First-principles data

ScTi3N4 in Pm-3m; r²SCAN; crystallographic density D_x: 5.13 g/cm³; decomposition energy (negative if stable): 34 meV per atom; cohesive energy per atom: 6.62 eV per atom; density of states at the Fermi level: 0.39 per eV per atom